clean (110) surface of InP, recoil ejection of P from the surface, outward normal impulse on the phosphorus atom, bound to the surface via 3 indium neighbors and recessed 0.01 Å from the highest atom, recoil energy 6.791 eV, one trajectory in a 1.47 nm² cell at 0 K by r²SCAN molecular dynamics -> ΔE<sub>pot</sub> at 8.34 fs 0.72 eV, ΔE<sub>pot</sub> at 17.64 fs 2.28 eV, ΔE<sub>pot</sub> at 26.81 fs 3.56 eV, ΔE<sub>pot</sub> at 40.29 fs 4.45 eV, ΔE<sub>pot</sub> at 56.26 fs 4.88 eV, ΔE<sub>pot</sub> at 77.59 fs 5.10 eV
diamond(111) fully terminated by H, one H per top-layer C atom, ordered monolayer of the alkyne C10H18 (C-H* + R-C≡CH → C-CH=CHR*, R = octyl), 3.65 × 10¹⁴ molecules/cm², 1 per cell by r²SCAN+rVV10 on rev-vdW-DF2 geometries (remark: this kind of calculation missed its lab check; such changes were mostly too negative) -> WF shift vs. uncoated substrate (flat-band vacuum-level step) -0.40 eV